Simulation summary

Compound	Case	Functional	Remark	Initial-state O 1s binding-energy shift (relative to its element's mean in the defect-free film) [eV]	Initial-state O 1s binding-energy shift (relative to the same atom without the defect) [eV]
amorphous InGaO_x (In/Ga = 1/5)	O atom (bonded to 4 Ga; 3.01 Å from the defect) at interstitial H (charge +1; as a hydroxyl; nearest metals Ga at 2.4 Å, Ga at 2.5 Å, Ga at 2.9 Å, In at 3.0 Å and Ga at 3.1 Å)	r2SCAN	not checked against measurements; a learned potential made the glass; includes a lasting rearrangement of the glass; without the cell's charged background, about 0.2 eV higher per unit of positive charge; with the core hole its sign may differ	0.27	-0.09
amorphous In-Ga oxide (In:Ga = 2:1)	O atom (bonded to 2 In and 1 Ga; 3.26 Å from the defect) at an O vacancy (charge 0; the missing O was bonded to 2 In and 2 Ga; nearest metals Ga at 1.6 Å, Ga at 1.7 Å, In at 2.6 Å, In at 2.8 Å and Ga at 3.4 Å)	r2SCAN	not checked against measurements; a learned potential made the glass; includes a lasting rearrangement of the glass; with the core hole its sign may differ	0.15	-0.13
amorphous In-Ga-Zn oxide (In:Ga:Zn = 2:3:1)	O atom (bonded to 1 In and 2 Ga; 2.99 Å from the defect) at an O vacancy (charge 0; the missing O was bonded to 1 In and 2 Ga; nearest metals Ga at 1.5 Å, In at 1.9 Å, Ga at 2.4 Å, Ga at 3.3 Å and Ga at 3.7 Å)	r2SCAN	not checked against measurements; a learned potential made the glass; with the core hole its sign may differ	-0.52	0.04
amorphous GaZnO_x (Ga/Zn = 2/1)	O atom (bonded to 2 Ga and 2 Zn; 2.54 Å from the defect) at an O vacancy (charge 0; the missing O was bonded to 2 Ga and 1 Zn; nearest metals Ga at 1.7 Å, Zn at 1.7 Å, Ga at 2.4 Å, Ga at 3.2 Å and Ga at 3.5 Å)	r2SCAN	not checked against measurements; a learned potential made the glass; with the core hole its sign may differ	0.80	0.29
amorphous InZnO_x (In/Zn = 5/1)	O atom (bonded to 4 In; 3.51 Å from the defect) at interstitial H (charge -1; as a hydroxyl; nearest metals In at 2.6 Å, In at 2.7 Å, In at 2.7 Å, In at 3.0 Å and In at 3.1 Å)	r2SCAN	not checked against measurements; a learned potential made the glass; it may ionize in a larger cell; metals trap two of the electrons, and in HSE06 such forms are almost never as stable as charge +1; includes a lasting rearrangement of the glass; without the cell's charged background, about 0.2 eV higher per unit of positive charge; with the core hole its sign may differ	0.07	0.32
amorphous indium gallium zinc oxide with an atomic ratio of In:Ga:Zn = 1:4:1	O atom (bonded to 3 Ga; 2.94 Å from the defect) at an O vacancy holding one H (charge +1; as H on metal; the missing O was bonded to 3 Ga; nearest metals Ga at 1.7 Å, Ga at 1.9 Å, Ga at 2.4 Å, Ga at 3.6 Å and Ga at 3.8 Å)	r2SCAN	not checked against measurements; a learned potential made the glass; without the cell's charged background, about 0.2 eV higher per unit of positive charge; with the core hole its sign may differ	-0.15	0.24
a-Ga<sub>2</sub>O<sub>3</sub>	O atom (bonded to 3 Ga; 2.43 Å from the defect) at an O vacancy with one H 2.6 Å away (charge -1; as H on metal; the missing O was bonded to 4 Ga; the metals nearest to the vacant site are Ga at 1.5 Å, Ga at 1.8 Å, Ga at 2.3 Å, Ga at 2.3 Å and Ga at 3.3 Å)	r2SCAN	not checked against measurements; a learned potential made the glass; metals trap two of the electrons; without the cell's charged background, about 0.2 eV higher per unit of positive charge; with the core hole its sign may differ	-0.42	0.33
amorphous InZnO_x (In/Zn = 1/2)	O atom (bonded to 4 Zn; 3.91 Å from the defect) at an O vacancy with one H 3.9 Å away (charge -1; as H on metal; the missing O was bonded to 1 In and 3 Zn; the metals nearest to the vacant site are In at 1.7 Å, Zn at 1.8 Å, In at 2.4 Å, In at 2.5 Å and Zn at 3.2 Å)	r2SCAN	not checked against measurements; a learned potential made the glass; it may ionize in a larger cell; metals trap two of the electrons, and in HSE06 such forms are almost never as stable as charge +1; includes a lasting rearrangement of the glass; without the cell's charged background, about 0.2 eV higher per unit of positive charge; with the core hole its sign may differ	0.43	0.04
amorphous GaZnO_x (Ga/Zn = 5/1)	O atom (bonded to 3 Ga; 2.40 Å from the defect) at an O vacancy (charge +2; the missing O was bonded to 3 Ga; nearest metals Ga at 1.9 Å, Ga at 2.6 Å, Ga at 2.8 Å, Ga at 3.0 Å and Ga at 3.0 Å)	r2SCAN	not checked against measurements; a learned potential made the glass; includes a lasting rearrangement of the glass; without the cell's charged background, about 0.2 eV higher per unit of positive charge; with the core hole its sign may differ	-0.03	-0.01
amorphous indium gallium zinc oxide with an atomic ratio of In:Ga:Zn = 1:1:2	O atom (bonded to 1 In and 3 Zn; 3.02 Å from the defect) at an O vacancy holding one H (charge -1; as H on metal; the missing O was bonded to 1 In, 1 Ga and 2 Zn; nearest metals In at 2.0 Å, Zn at 2.0 Å, Zn at 2.1 Å, Ga at 2.2 Å and Zn at 3.4 Å)	r2SCAN	not checked against measurements; a learned potential made the glass; metals trap two of the electrons, and in HSE06 such forms are almost never as stable as charge +1; without the cell's charged background, about 0.2 eV higher per unit of positive charge; with the core hole its sign may differ	-0.46	-0.18
a-InGaZnO<sub>4</sub>	O atom (bonded to 2 Ga and 1 Zn; 3.40 Å from the defect) at an O vacancy holding one H (charge -1; as H on metal; the missing O was bonded to 1 In and 2 Ga; nearest metals Ga at 1.7 Å, Ga at 1.8 Å, In at 2.4 Å, Zn at 2.8 Å and Zn at 3.2 Å)	r2SCAN	not checked against measurements; a learned potential made the glass; metals trap two of the electrons, and in HSE06 such forms are almost never as stable as charge +1; without the cell's charged background, about 0.2 eV higher per unit of positive charge; with the core hole its sign may differ	0.30	0.09
amorphous In-Zn oxide (In:Zn = 2:1)	O atom (bonded to 2 In and 2 Zn; 3.30 Å from the defect) at an O vacancy holding one H (charge +1; as H on metal; the missing O was bonded to 3 In; nearest metals In at 2.1 Å, In at 2.2 Å, In at 2.5 Å, Zn at 3.1 Å and Zn at 3.1 Å)	r2SCAN	not checked against measurements; a learned potential made the glass; without the cell's charged background, about 0.2 eV higher per unit of positive charge; with the core hole its sign may differ	0.21	0.13
amorphous InGaO_x (In/Ga = 1/1)	O atom (bonded to 1 In and 3 Ga; 2.87 Å from the defect) at an O vacancy (charge 0; the missing O was bonded to 2 In and 2 Ga; nearest metals In at 2.0 Å, Ga at 2.0 Å, Ga at 2.4 Å, In at 2.9 Å and In at 3.4 Å)	r2SCAN	not checked against measurements; a learned potential made the glass; with the core hole its sign may differ	0.77	0.13
amorphous InGaO_x (In/Ga = 1/2)	O atom (bonded to 1 In and 2 Ga; 3.84 Å from the defect) at an O vacancy holding one H (charge +1; as H on metal; the missing O was bonded to 1 In and 2 Ga; nearest metals Ga at 1.8 Å, Ga at 1.9 Å, In at 2.1 Å, Ga at 3.0 Å and Ga at 3.3 Å)	r2SCAN	not checked against measurements; a learned potential made the glass; without the cell's charged background, about 0.2 eV higher per unit of positive charge; with the core hole its sign may differ	-0.62	-0.06
amorphous indium gallium zinc oxide with an atomic ratio of In:Ga:Zn = 1:3:6	O atom (bonded to 1 Ga and 3 Zn; 3.33 Å from the defect) at interstitial H (charge -1; as a hydroxyl; nearest metals Ga at 2.5 Å, Zn at 2.7 Å, Ga at 2.8 Å, Zn at 2.9 Å and In at 2.9 Å)	r2SCAN	not checked against measurements; a learned potential made the glass; metals trap two of the electrons, and in HSE06 such forms are almost never as stable as charge +1; includes a lasting rearrangement of the glass; without the cell's charged background, about 0.2 eV higher per unit of positive charge; with the core hole its sign may differ	-0.45	-0.90
amorphous indium gallium zinc oxide with an atomic ratio of In:Ga:Zn = 3:2:1	O atom (bonded to 2 In and 2 Ga; to 1 In and 2 Ga without the defect; 3.78 Å from the defect) at an O vacancy with one H 3.5 Å away (charge -1; as H on metal; the missing O was bonded to 1 Ga and 3 Zn; the metals nearest to the vacant site are Zn at 1.5 Å, Ga at 1.7 Å, Zn at 2.0 Å, In at 3.3 Å and Ga at 3.5 Å)	r2SCAN	not checked against measurements; a learned potential made the glass; metals trap two of the electrons, and in HSE06 such forms are almost never as stable as charge +1; without the cell's charged background, about 0.2 eV higher per unit of positive charge; with the core hole its sign may differ	-0.23	0.10